[SevenNet-l3i5 (machine-learned potential)] GaAl₇Au₄ (space group P4̄3m, #215): bulk modulus = 96 GPa
[SevenNet-0 (machine-learned potential)] Ga2AlAs2Sb (space group Imm2): bulk modulus = 52 GPa
[r2SCAN] rock-salt yttrium nitride (space group Fm3̄m, #225): bulk modulus = 170 GPa
[PET-OMat-S (machine-learned potential)] Ti2V2SiGe3 (space group Fmm2): bulk modulus = 134 GPa
[PBE] ilmenite-type lithium tantalate: bulk modulus = 84 GPa [observed: LiTaO3 (R3c): bulk modulus 125.9 GPa (single crystal, 298 K, constant E, Reuss value from measured single-crystal elastic constants)]
[PBE] Ge₃Si₃N₈ (space group R3̄m, #166): bulk modulus = 255 GPa
[PET-OMat-S (machine-learned potential)] Hf5Zr2N7 (space group R-3m): bulk modulus = 246 GPa
[PET-OMAD-S+D3(BJ) (machine-learned potential)] Al₅P₄As (space group R3m, #160): bulk modulus = 84 GPa